AM05 predicts that a (10-10) film of Y3PtZn3Si2 (yttrium platinum zinc silicide) (thickness ≈ 12 Å, indices referred to the ordered cell, Lu substituted for the outermost Y) has a near-Fermi-level density of states (DOS, window half-width ≈ 0.2 eV) of 0.467 states/eV per atom. hybrid DFT (HSE06) predicts that the (10-10) surface of Y3PtPd2Sn3 (P-62m) (19.3 Å film) has a near-Fermi-level density of states (DOS, window half-width ≈ 0.2 eV) of 0.383 states/eV per atom. DFT (r2SCAN) gives a (11-20) film of GdPtP (gadolinium platinum phosphide) (~10 Å thick) a near-Fermi-level density of states (DOS, window half-width ≈ 0.2 eV) of 0.270 states/eV per atom, an electron spin polarization in an energy window around E_F of 10.79 % and a largest atomic spin magnetic moment of 7.108 μB. DFT (LDA) predicts that the (110) surface of ScPd (Cmcm) (9.4 Å film) has a near-Fermi-level density of states (DOS, window half-width ≈ 0.2 eV) of 0.850 states/eV per atom. DFT (LDA) predicts that the (100) surface of InPd4Sb3 (Imm2) (8.1 Å film) has a near-Fermi-level density of states (DOS, window half-width ≈ 0.2 eV) of 0.591 states/eV per atom. r²SCAN+rVV10 predicts that the (110) surface of Ti4MnRh3 (P4/mmm) (8.4 Å film) has a near-Fermi-level density of states (DOS, window half-width ≈ 0.2 eV) of 0.751 states/eV per atom. r²SCAN+SOC predicts that a (001)-oriented surface of YPt2Ge (yttrium platinum germanide) (No. 62) (d_slab = 8.3 Å) (remark: doubtful) has a near-Fermi-level density of states (DOS, window half-width ≈ 0.2 eV) of 0.368 states/eV per atom. DFT (r2SCAN) gives a (10-11) film of Mg2LaAs2 (about 10 Å thick (on the ordered crystal's own axes), with Sb for the outermost As) a near-Fermi-level density of states (DOS, window half-width ≈ 0.2 eV) of 0.459 states/eV per atom.